DFT results

formula & symmetry & case & method & E(ε) − E(0) [meV per atom] & average in-plane normal stress (+ tensile, − compressive) [GPa] \\
\hline
cubic Li3Bi & Fm-3m & +2.4% biaxial strain in the (001) plane & CHGNet 0.3.0 (machine-learned potential) & -1.380 & -0.616 \\